First-principles data

* C3H5P3O8 (space group Cmc21): HSE06+D3(BJ) calculated minimum direct energy gap 6.938 eV, reciprocal of the direction-averaged inverse hole effective mass 2.559 m_e